At the ωB97M-V/SMD//B3LYP-D4 level, the transition state in the aqueous oxidation of the Ge-Ge bond of GeH(GeH3)(SiH3)-GeH3 (a cluster model of SiGe) by H2O2 (3 further explicit waters, etchant at 1 mol/L, one-step oxidation; at this point: 2 Ge-O bonds form, Ge-Ge breaks and O-O breaks) shows a Ge-Ge Wiberg bond order (bond to the leaving group) of 0.78, a charge of the central Ge in Knizia's intrinsic atomic orbital scheme of 0.05 e, an IAO partial charge of the leaving germanium atom of 0.37 e and a Wiberg index of the developing Ge···O bond of 0.20.
According to r²SCAN molecular dynamics, one impact of a neutral 50 eV Ar atom on chlorine-terminated Si0.5Ge0.5 (100) in the 2×1 reconstruction with singly capped dimer atoms (polar angle 75° from the surface normal, flight line 1.96 Å from Cl 2.0 Å over the top and 1.78 Å from Cl 1.9 Å over the top, slab temperature 0 K, depth = distance below the highest host atom, negative if above) (remark: one trajectory, not a mean) has a kinetic energy of the target slab 25.9 fs into the simulation of 0.00 eV, a kinetic energy of the target slab 30.1 fs into the simulation of 0.00 eV, a kinetic energy of the target slab 39.4 fs into the simulation of 0.35 eV, a kinetic energy of the target slab 51.4 fs into the simulation of 0.64 eV, a kinetic energy of the target slab 81.6 fs into the simulation of 1.65 eV and a kinetic energy of the target slab 112 fs into the simulation of 1.69 eV.
According to DFT-r2SCAN, Zn on Al's site near the interface of amorphous Al2O3 on amorphous InGa3Zn2O8 (2.0 Å into the amorphous Al2O3 from interface 2, at a site bonded to 4 O) (remark: one site in one model; a metastable level in HSE06; the same calculation in HSE06 missed its lab check) has an E_t − E_v (0/-1), a-InGa3Zn2O8 of 0.72 eV.
According to HSE06-D3(BJ)//r²SCAN+rVV10, the ligand transfer F* + AlH(CH3)2 → H* + AlF(CH3)2, which hands H to a top Al atom (originally bonded to 4 F and 2 O) on amorphous AlOF (A = 1.39 nm² per surface cell) (remark: not checked against measurements; one site of one small amorphous model; the starting site has a lower form) has an energy of the most strongly bound state found relative to the separated reactants of -2.28 eV.
At the DD-PBE0 on HSE06 geometries level, interstitial hydrogen neighboring a scandium dopant on a hafnium site in monoclinic hafnium dioxide (P21/c, no. 14) (charge -1, spin 1/2, about C1 symmetry, nucleus: Hf with 7 O at 2.04 to 2.24 Å, 3.38 Å from the atom with the most spin) (remark: this charge is never the stable one) shows a ∫(ρ↑ − ρ↓) dV over the atom's Voronoi cell of 0.023 electrons.
At the DFT-r2SCAN level, an oxygen divacancy in α-beryllia (charge state -2) (remark: leaves out electrons in basins with no nucleus) shows a Bader effective charge of an individual Be atom at a distance of 0.9 Å from the defect center of 1.39 e, a Bader effective charge of an individual Be atom at a distance of 1.2 Å from the defect center of 1.48 e, an average net Bader charge of 2 beryllium atoms at a distance of 2.0 Å from the defect centre of 1.67 e, an average net Bader charge of 4 oxygen atoms at a distance of 2.3 Å from the defect centre of -1.75 e, an average net Bader charge of 2 beryllium atoms at a distance of 2.6 Å from the defect centre of 1.63 e and a Bader effective charge of an individual Be atom at a distance of 2.8 Å from the defect center of 0.60 e.
According to DFT-r2SCAN, a platinum dopant on a gallium site in 3C-gallium(III) phosphide (charge-state-specific ground-state geometry) (remark: the spin is unsure; not checked against measurements) has a lowest principal elastic dipole moment at charge -1 and E_F = E_v (positive sign: defect expands the lattice) of -9.8 eV, a middle principal elastic dipole moment at charge -1, Fermi level at VBM (sign convention: positive expands the crystal) of 2.5 eV and a largest principal elastic dipole component, q = -1, Fermi level referenced to and set at the VBM (positive sign for lattice dilation) of 2.5 eV.
At the LAK with a full core hole on r²SCAN geometries level, an O atom (neighbours In at 2.09 Å (which has 5 O), In at 2.11 Å (6 O), In at 2.15 Å (6 O)) in amorphous In-Zn oxide (In:Zn = 5:1) (defect-free, quenched sample 4, 1 eV broadening, energy scale calibrated to ZnO's measured peak) (remark: such values missed their lab check; a learned potential made the glass) shows an oxygen K-edge XAS onset (0.25 Mb cross-section threshold) of 530.78 eV, a center of gravity of the O K-edge absorption from 528 to 548 eV of 538.17 eV, an energy of the 1st of 2 peaks in the oxygen K-edge X-ray absorption spectrum of 533.3 eV and an energy of the 2nd of 2 peaks in the O K-edge XANES of 539.7 eV.